Cs₂InScSn₃ (space group #62), (1 0 1)-oriented surface by DFT-r2SCAN → ionization energy 2.67 eV
Bi₆O₁₂Ru (space group #2), (1 1̄ 0)-oriented surface by DFT-r2SCAN → ionization energy 4.53 eV
CuHg₂NiO₄ (space group #13), (1 1 0)-oriented surface by DFT-r2SCAN → ionization energy 4.80 eV
B₄O₇Rb₂ (space group #2), (1 0 0)-oriented surface by DFT-r2SCAN → ionization energy 4.44 eV
GaGeTe (space group R-3m), (0001) surface by r2SCAN+D4 → ionization energy 5.17 eV
Ba4Ni2ScRuO12 (space group R3m), (11-20) surface by r2SCAN+U → ionization energy 5.39 eV
KTcO(AsO4) (space group C2/c), (110) surface by DFT-r2SCAN → ionization energy 4.35 eV
CrF₇O₂Tc₂ (space group #15), (1 0 0)-oriented surface by r2SCAN+U → ionization energy 6.38 eV
Cd₄Hg₃I₂Te₆ (space group #8), (0 1 0)-oriented surface by DFT-r2SCAN → ionization energy 5.48 eV
LiNiOF (space group Pmmn), (001) surface by r2SCAN+U → ionization energy 4.98 eV
FRe₃Se₄ (space group #2), (0 0 1)-oriented surface by r2SCAN+rVV10 → ionization energy 6.56 eV
Fe₄GeO₈ (space group #186), (112̄0)-oriented surface by DFT-r2SCAN → ionization energy 6.20 eV
LiAlV2S6 (space group C2), (100) surface by r2SCAN+rVV10 → ionization energy 5.94 eV
LiGeTe2 (space group P2/m), (100) surface by r2SCAN+rVV10 → ionization energy 4.24 eV
KLiMg₂Sb₂ (space group #164), (0001)-oriented surface by DFT-r2SCAN → ionization energy 2.09 eV
KSbSeTe (space group #14), (1 0 0)-oriented surface by r2SCAN+rVV10 → ionization energy 5.32 eV